Formula & Space group & Method & Band gap by r2SCAN with spin-orbit coupling [eV] & Topological band gap by r2SCAN [eV] \\
\hline
trigonal PoSe2 & P-3m1, #164 & r2SCAN with spin-orbit coupling & 0.00 & 0.00 \\
orthorhombic bismuth monobromide & Pnma, #62 & r2SCAN with spin-orbit coupling & 0.05 & 0.00 \\
rhombohedral Bi2PoTe2 & R-3m, #166 & r2SCAN with spin-orbit coupling & 0.00 & 0.00 \\
Na5Bi2H & Immm & r2SCAN with spin-orbit coupling & 0.06 & 0.06 \\